First-principles data

## beta1-ZnNi (P4/mmm), (110)-oriented surface, film thickness 7.5 Å
PET-OMat-S (machine-learned potential) results
surface energy: 1.6 J/m2

## titanium tantalum silicide (TiTaSi₄) (F222), (110)-oriented surface, film thickness 6.2 Å
PET-MAD-S 1.6 (machine-learned potential) results
surface energy: 2.7 J/m2

## CaC2-type YC₂, (100)-oriented surface, film thickness 7.2 Å
PET-OMat-S (machine-learned potential) results
surface energy: 1.1 J/m2

## strontium chloride (SrCl₂) (Pnnm), (010)-oriented surface, film thickness 13.3 Å
PET-OMAD-S (machine-learned potential) results
surface energy: 0.3 J/m2